Computed values

* interstitial O solute at the asymmetric 52.2° Σ75 (3 -4 0)/(2 -11 10) boundary in fcc Ir, ML-potential energy ranking 16 of 132 (1 = lowest energy), solute loading 0.9 atoms per nm²: r²SCAN (remark: not checked against measurements) segregation energy, E<sub>seg</sub> = E(segregated) − E(most stable site in bulk Ir) -1.39 eV
* 180° DW on (21-30) in wurtzite-type Al<sub>0.833</sub>Ga<sub>0.167</sub>N, IDB* model, kink interval 2½ cells, step mechanism: kink motion, random configurations: 1, sites: 216: r2SCAN on r2SCAN+rVV10 geometries (remark: not checked against measurements) DW energy 300 mJ/m²
* amorphous Al<sub>2</sub>O<sub>3</sub> with 7.2 OH/nm², reaction O-H* + Ru(tmm)(CO)3 → O-Ru(CO)3(tmm·H)* (Ru(tmm)(CO)3 = tricarbonyl(trimethylenemethane)ruthenium) at a full inhibitor layer of ethanol (bound by EtOH + OH* → C2H5O* + H2O; 5.4 per nm²), surface cell area 1.11 nm², p = 10 Pa: transition-state theory on HSE06-D3(BJ)//r2SCAN+rVV10 (remark: not checked against measurements; from a constrained structure, not a true saddle; one patch of a glass that a learned potential made; the slab has a lower form; with estimated vibrations) base-10 logarithm of the unimolecular rate constant from the adsorbed state in s⁻¹ at 250 °C -32.9
* HfF<sub>3</sub>···HF product complex formed by gas-phase abstraction from HfF<sub>4</sub> by atomic hydrogen, spin doublet: r2SCAN-D4//ωB97X-D3(BJ) (remark: not checked against measurements; strong spin-orbit coupling is left out) enthalpy relative to the separated reactants at 298 K 63.1 kJ mol⁻¹
* wurtzite AlN (P6<sub>3</sub>mc), C-for-Al substitution, charge +2, spin 1/2, about Cs symmetry, nucleus: Al with 4 N at 1.88 to 1.90 Å, 3.37 Å from the atom with the most spin: PBEsol on HSE06 geometries (remark: the isotropic part lacks core polarization) ²⁷Al Fermi contact coupling A<sub>iso</sub> 0.61 MHz, axial part b of the aluminum-27 hyperfine interaction (A∥ = A<sub>iso</sub> + 2b) 0.56 MHz
* CH<sub>3</sub>CH(C)NCHCNCCH<sub>2</sub>/Ni(111) adsorption system: rev-vdW-DF2 (remark: this method missed its lab check) formation energy (gas-phase references: CH<sub>4</sub>, NH<sub>3</sub>, H<sub>2</sub>) 8.95 eV
* α-quartz SiO<sub>2</sub> (P3<sub>2</sub>21), B-C pair (B<sub>Si</sub>–C<sub>O</sub>), ground-state configuration in each charge state: HSE06 (remark: not checked against measurements) (1+/0) defect level above the top of the valence band 3.39 eV, pressure coefficient of ε(+1/0) − E<sub>V</sub> 44 meV/GPa, rate of change with pressure of E<sub>C</sub> − E<sub>T</sub> for the (+1/0) level 61 meV/GPa
* 4H-SiC (P6<sub>3</sub>mc), B-O pair (B<sub>Si</sub>–O<sub>i</sub>), 4H polytype, charge 0, spin 1/2, on the hexagonal site of Si, about C1 symmetry, nucleus: Si with 4 C at 1.86 to 1.91 Å, 1.86 Å from the atom with the most spin: r2SCAN on HSE06 geometries spin density integrated over the atom's Voronoi cell -0.005 electrons
* amorphous InGaZnO4 of low density (5.24 g/cm³), O atom (bonded to 4 In at 2.11 to 2.25 Å), defect-free, quenched sample 2: LAK on r2SCAN geometries (remark: such values missed their lab check; a learned potential made the glass) ¹⁷O quadrupole coupling C_Q (eQV_zz/h) -2.12 MHz
* gas-phase addition reaction of RuO<sub>4</sub> with CH<sub>3</sub>OH giving RuO<sub>2</sub>(OHCH<sub>2</sub>O)(OH): ωB97M-V//ωB97X-D3(BJ) (remark: not checked against measurements; spin-contaminated) enthalpic barrier at 298 K from infinitely separated reactants along the singlet reaction path 71.1 kJ mol⁻¹
* reaction Pd(O<sub>2</sub>CH)<sub>2</sub>(g) → Pd(O<sub>2</sub>CH)(g) + O<sub>2</sub>CH(g): ωB97M-V//ωB97X-D3(BJ) (remark: not checked against measurements) bond dissociation energy at 0 K 3.27 eV
* hydroxylated m-ZrO<sub>2</sub>(001) with 7.5 bridging OH groups per nm², reaction O-H* + HfCl4 → O-HfCl3* + HCl (first ligand exchange), surface cell area 1.07 nm²: ωB97M-V//r2SCAN+rVV10 (remark: not checked against measurements) E<sub>ads</sub> before reaction (negative = bound) -2.97 eV, energy of the separated products relative to the separated reactants -1.76 eV, reaction energy at the most stable site found, from separated reactants to separated products -2.31 eV, energy change from separated reactants to products still adsorbed on the surface -2.26 eV, energy of desorption of the gaseous product 0.50 eV
* HfZrO4 (Pc), Al on Hf's site next to a vacancy of O, polar orthorhombic phase, Hf and Zr in alternate (001) planes, charge -1, on the O site with 2 Hf at 2.13 to 2.25 Å and 2 Zr at 2.13 to 2.26 Å: r²SCAN (remark: the vacancy's electrons may be shared out unevenly) q<sub>Bader</sub>(Zr) for one atom 4.4 Å from the defect center 2.66 e
* gas-phase reaction MgEt2 + H2O → MgEt(OH) + C2H6: transition-state theory on ωB97M-V//PBE0-D3(BJ) (remark: not checked against measurements; the reactants first form a complex; the barrier from the reactants' complex may be much higher) log10 of the pseudo-first-order rate constant in s⁻¹ at 100 Pa of co-reactant and 200 °C 6.4, log10 of the pseudo-first-order rate constant in s⁻¹ at 100 Pa of co-reactant and 300 °C 5.8, log10 of the pseudo-first-order rate constant in s⁻¹ at 100 Pa of co-reactant and 400 °C 5.4
* reaction HBr* → Br* + H* on Si-terminated ZrSi2(021) (axes c < a < b): optB88-vdW//rev-vdW-DF2 (remark: the same calculation in rev-vdW-DF2 missed its lab check; the saddle is mainly another motion than the bond's breaking) intrinsic activation energy of the surface step, from the adsorbed reactant 0.12 eV, transition-state energy relative to the gas-phase reactant -0.23 eV
* the aqueous cleavage of the Si-Cl bond of Si(OSiH3)3-Cl (a cluster model of SiO2 with leftover Cl) by F⁻, 3 further explicit waters, etchant at 1 mol/L, associative path: ωB97M-V/SMD//B3LYP-D4 (remark: this method missed its lab check) relative electronic energy of the pre-reactive complex (separated reactants set to zero) -29.8 kJ mol⁻¹, relative electronic energy of TS1 (Si–F bond forming, separated reactants = 0) -50.8 kJ mol⁻¹, electronic energy of the intermediate (IM, adduct) relative to the separated-reactant asymptote -85.6 kJ mol⁻¹, second-step (Si–Cl bond scission) transition-state electronic energy relative to the reactants at infinite separation -71.9 kJ mol⁻¹, electronic energy of the post-reactive complex measured from the reactants at infinite separation -130.4 kJ mol⁻¹
* initially bare InP(110) surface at HBr coverage of 0.7 nm⁻², surface unit cell of 1.47 nm²: r2SCAN+rVV10 mean QTAIM (Bader) atomic charge in the starting surface, surface P subsequently bonded to 1 added H -0.82 e, post-modification mean Bader charge of surface P bound to 1 added H -0.15 e, starting mean length of the surviving P–In back bonds at surface P to which 1 added H will be bonded 2.528 angstrom, average backbond length to In after the modification for surface P bound to 1 of the added H (intact backbonds only) 2.579 angstrom
* an isolated pair of neutral Ga and Ta atoms, lowest electronic state found, spin-unrestricted: scalar-relativistic r2SCAN ⟨S^2⟩ at 1.4 Å separation 2.02, ⟨S^2⟩ at 1.5 Å separation 2.02, ⟨S^2⟩ at 1.6 Å separation 2.03, ⟨S^2⟩ at 1.8 Å separation 2.05, ⟨S^2⟩ at 2 Å separation 6.07, ⟨S^2⟩ at 2.2 Å separation 12.01
* amorphous oxide with a metal composition of In:Ga:Zn = 2:1:1, In atom (bonded to 6 O at 2.11 to 2.46 Å), pristine, quenched model 7: r2SCAN with semicore states (remark: such values missed their lab check, which had only other elements; a learned potential made the glass) ¹¹⁵In C_Q 178 MHz
* clean W(110) surface, surface W atom (bonded to 10 W, and to Cl and Mo of the adsorbate; 0.1 Å above the adsorbate-free surface's top heavy atom; one of 2 alike) beside reacted MoCl5 (split into Cl2Mo (on W) and 3 × Cl (on W)), adsorbed at a surface density of 0.88 × 10¹⁴ per cm²: PBEsol ΔSCF on r2SCAN+rVV10 geometries (remark: its lab check passed, but had no case like this; other products may be lower) Fermi-referenced W 4f7/2 XPS binding energy calibrated to a single measured peak 31.38 eV, XPS chemical shift of W 4f7/2 from the substrate component -0.01 eV
* reaction RhCp(CO)2* → Rh(CO)2* + (Cp)* on Rh(111) precovered with 5.1 H per nm², 1.57 nm² surface supercell: rev-vdW-DF2 (remark: this method missed its lab check on clean surfaces' barriers; only an estimate, as no saddle converged; DFT didn't follow the whole path; the clean surface's value is doubtful; it binds differently on the clean surface) transition-state destabilisation relative to the clean surface, both energies referenced to the gas (positive = less stable) 0.13 eV
* gas-phase reaction Ti(OEt)4 + H2S → Ti(OEt)3(SH) + EtOH: transition-state theory on r2SCAN-D4//PBE0-D3(BJ) (remark: not checked against measurements; the saddle lies below the separated products; the barrier from the reactants' complex may be much higher) log10 of the pseudo-first-order rate constant in s⁻¹ at 100 Pa of co-reactant and 200 °C -0.1, log10 of the pseudo-first-order rate constant in s⁻¹ at 100 Pa of co-reactant and 300 °C 0.2, log10 of the pseudo-first-order rate constant in s⁻¹ at 100 Pa of co-reactant and 400 °C 0.4
* rutile TiO<sub>2</sub>, H-H pair (H<sub>i</sub>–H<sub>i</sub>), charge +1, spin 1/2, about C1 symmetry, nucleus: H with 1 O at 0.98 Å and 1 Ti at 2.38 Å, part of the defect, 3.06 Å from the atom with the most spin: PBEsol on HSE06 geometries (remark: this charge is never the stable one) A<sub>iso</sub>(¹H) 0.04 MHz, ¹H dipolar hyperfine coupling T (A∥ = a<sub>iso</sub> + 2T) 1.06 MHz, spin density integrated over the atom's Voronoi cell 0.000 electrons
* hexagonal Zr (P6<sub>3</sub>/mmc), interstitial O atom, ground-state configuration, O adjacent to 6 Zr: r²SCAN (remark: rough, from a coarse k-mesh) trace of the relaxation volume tensor 2.4 Å^3
* RuO<sub>4</sub> adsorbed on Ru(0001) with an H precoverage of 11.8 nm⁻², 1.02 nm² surface supercell: RPBE//rev-vdW-DF2 (remark: the same calculation in rev-vdW-DF2 missed its lab check on clean surfaces; it may split as it lands; an adsorbed state may be short-lived; a ligand has nearly left the adsorbed molecule) weakening of adsorption relative to the clean surface (positive if weaker) 1.19 eV
* amorphous Al2O3 on amorphous SiO2, O atom (bonded to 3 Al at 1.75 to 1.81 Å; 1.8 Å into the amorphous Al2O3 from the interface) in a stack: HSE06 ΔSCF (remark: atoms' shifts narrowly missed their lab check; one small model of the interface) ΔE<sub>B</sub>(O 1s) referenced to the average line position inside the a-Al<sub>2</sub>O<sub>3</sub> layer 0.51 eV
* clean Cu(111) surface, O atom (in CO; bonded to C) of reacted COS (split into CO (on Cu) and S (on Cu)), adsorbed at a surface density of 1.14 × 10¹⁴ per cm²: RPBE ΔSCF on r2SCAN+rVV10 geometries (remark: its lab check passed, but had no case like this; other products may be lower) Fermi-referenced O 1s XPS binding energy calibrated to a single measured peak 531.40 eV
* zinc blende GaN doped with Zr on 12.5% of cation sites, charge-compensated by cation vacancies on 4.17% of cation sites, fully relaxed, single Ga<sub>40</sub>Zr<sub>6</sub>N<sub>48</sub> SQS: GGA-PBEsol (remark: not checked against measurements) cell parameter a 4.542 angstrom
* monoclinic ordered Sc<sub>0.125</sub>Al<sub>0.875</sub>N (Cm), interstitial O atom, chemically ordered alloy: r2SCAN with HSE06 band edges (remark: a lower state may be missing; a charge may not be stable; the carriers may be the host's own) maximum stable charge state 2 e
* Ru(CO)(PF<sub>3</sub>)⁻ formation from gaseous Ru(CO)<sub>2</sub>(PF<sub>3</sub>) by electron-induced dipolar dissociation with loss of CO⁺: r2SCAN-D4//ωB97X-D3(BJ) (remark: not checked against measurements) E<sub>th</sub> (thermochemical, 0 K) 14.09 eV
* gas-phase negative ion formation via e⁻ + SeH(SH) → Se(SH) + H⁻: PBE0-D3(BJ)//ωB97X-D3(BJ) (remark: not checked against measurements) E<sub>th</sub> (thermochemical, 0 K) 2.16 eV
* m-phase HfO<sub>2</sub> (P21/c) with a titanium content of 18.8% of all cations, fully relaxed, single Hf<sub>26</sub>Ti<sub>6</sub>O<sub>64</sub> SQS: r²SCAN average low-frequency dielectric constant at constant strain 20.8, lowest principal static κ at fixed strain 16.1, intermediate principal component of the static permittivity tensor (clamped) 21.3, highest principal static relative permittivity at constant strain 24.9